Simulation summary

| Formula | Symmetry | Case | Method | Remark | Result |
|---|---|---|---|---|---|
| CCHCHCHCC* → CCHCHCHC* + C* on Al/Ru-terminated RuAl(110) | - | - | RPBE//rev-vdW-DF2 | - | E_a from the adsorbed reactant 1.45 eV |
| the gas-phase ligand exchange SiH2ClCH3 + BH3 → SiH3Cl + BH2CH3 | - | - | transition-state theory with Eckart tunneling on ωB97M-V//ωB97X-D3(BJ) | not checked against measurements | log10 of the high-pressure-limit rate constant (cm³ molecule⁻¹ s⁻¹) at 100 °C -22.2; log10 of the high-pressure-limit rate constant (cm³ molecule⁻¹ s⁻¹) at 200 °C -20.5; log10 of the high-pressure-limit rate constant (cm³ molecule⁻¹ s⁻¹) at 300 °C -19.3; log10 of the high-pressure-limit rate constant (cm³ molecule⁻¹ s⁻¹) at 400 °C -18.5 |
| interstitial H near the interface of amorphous SiO2 on monolayer MoS2 | - | 0.4 Å into the monolayer MoS2 from interface 1, bonded to 1 O at charge +1, bonded to 1 S at charge -1 | TASK | one site in one model; its depth differs with its charge; the same calculation in HSE06 missed its lab check | effective correlation energy U_eff at charge state 0 0.25 eV |
| La3Rh4Ge4 | Immm | r2SCAN-optimized geometry with lattice parameters a < b < c | GGA-PBEsol | - | areal ballistic conductance for transport normal to the (111) plane 0.373 ×10¹⁵ S/m² |
| anatase titanium(IV) oxide | I41/amd | Mg_Ti-H_i associate, charge 0, spin 1/2, about Cs symmetry, nucleus: H with 1 O at 0.97 Å, part of the defect, 4.58 Å from the atom with the most spin | r2SCAN on HSE06 geometries | this charge is never the stable one | A_iso(¹H) -0.01 MHz; electron–nuclear dipolar coupling A_dip of ¹H (A∥ = A_iso + 2A_dip) 0.69 MHz; ∫(ρ↑ − ρ↓) dV over the atom's Voronoi cell 0.000 electrons |
| Ga dangling bond (backed by three As) with added OH near the interface of Al2O3 on In0.5Ga0.5As(110) | - | interface 1 (upper (110) face of In0.5Ga0.5As under Al2O3), 1.1 Å into In0.5Ga0.5As | r²SCAN | one site in one model; the site was built around H, so may be tight; a lower structure may be missing; the passivant also bonds to other atoms; not checked against measurements | binding energy (positive if bound) relative to a free OH radical, charge 0 before and after 4.74 eV; OH removal energy to a free OH radical with E_F at the In0.5Ga0.5As valence-band maximum 4.02 eV; E_b (>0 bound, free OH radical reference) at midgap E_F of In0.5Ga0.5As 4.11 eV; E_b (positive = bound) vs. free OH radical, E_F = E_CBM of In0.5Ga0.5As 4.21 eV |
| polar Pca2_1 Hf0.5Zr0.5O2(001) slab between two RuAl(110) electrodes held at the same potential | - | 8 cation planes thick, ordered alloy, CsCl-type RuAl strained to fit the film, abrupt single-domain model, polarization counted from cubic fluorite, with 1/2 O removed for each outermost cation at its top interface, polarized away from the top interface | r2SCAN+rVV10 | not checked against measurements | change in the top electron barrier on going from the stoichiometric to the off-stoichiometric interface -0.21 eV |
| H-decorated V_O near the interface between Al2O3 and GaN(0001) | - | depth 4.8 Å in a-Al2O3 from interface 1 with the Ga face (0001) of GaN | HISS | one site in one model; the passivant doesn't stay bonded at the defect; includes a wider rearrangement of the stack; the same calculation in HSE06 missed its lab check | (+3/+1) charge transition level above the VBM of GaN 2.63 eV |
| MgO | Fm-3m | N on O's site next to Na on Mg's site, charge -1, spin 1/2, about C4v symmetry, nucleus: Na with 5 O at 2.19 to 2.22 Å and 1 N at 2.21 Å, part of the defect, 2.21 Å from the atom with the most spin | HSE | the isotropic part lacks core polarization | principal ²³Na hyperfine coupling constant (smallest in magnitude) 21.2 MHz; ²³Na HFC principal value A_i (middle in magnitude) 21.2 MHz; largest-magnitude principal value of the ²³Na hyperfine tensor 53.7 MHz |
| gas-phase ion-pair formation e⁻ + GaH(NMe2)2 → GaH(NMe2)⁻ + NMe2⁺ (rearranged) + e⁻ | - | - | CCSD(T)//ωB97X-D3(BJ) | not checked against measurements | reaction threshold energy from thermochemistry at 0 K 7.72 eV |
| monoclinic zirconium(IV) oxide | - | Pd_Zr defect, charge +2, spin 1, about C1 symmetry, nucleus: O with 4 Zr at 2.16 to 2.33 Å, 3.99 Å from the atom with the most spin | DD-PBE0 on HSE06 geometries | a lower, rearranged state exists | ¹⁷O Fermi contact term -3.07 MHz; ¹⁷O dipolar hyperfine coupling T (A∥ = a_iso + 2T) -2.62 MHz; ¹⁷O quadrupole coupling constant -0.82 MHz; ∫(ρ↑ − ρ↓) dV over the atom's Voronoi cell 0.027 electrons |
| CF3C(O)2CC(CF3)O adsorbed on the Ir(100) surface | - | - | RPBE//rev-vdW-DF2 | the same calculation in rev-vdW-DF2 missed its lab check | E_f (vs. H2O(g), CH4(g), HF(g), H2(g)) 12.98 eV |